Crystal	Method	Interfacial energy σ [J m⁻²]
interface between WSi$_2$ and Si(001), with segregated Zn	DFT-r2SCAN	1.69
Bi on Ga2AsP(110)	DFT-r2SCAN	0.64